DFT results

## CH4N2S (P21/c)
LDA results
harmonic average of the effective mass of holes over crystal directions: 2.753 m_0

## CaWSe4 (I41/a, no. 88)
GGA-PBEsol results
remark: without LO-TO splitting
highest optical phonon frequency at Γ: 311 cm-1